According to TM, tetragonal NdTeCl (space group P4/nmm) has a largest on-site spin moment of 2.918 μB. At the DFT-r2SCAN level, a free-standing 2D crystal of monoclinic VSnSSe3 (space group Pm) (2 layers) (remark: doubtful: the cells may differ in a second way, such as a distortion that only some of them made, so their differences needn't come from the stated change) shows a largest on-site spin moment of 1.382 μB.